Within DFT (r2SCAN), orthorhombic perovskite SrNbO3 is found to have an imaginary part of the interband dielectric function at 3 eV of 0.49 and an imaginary part of the interband dielectric function at 5 eV of 1.4.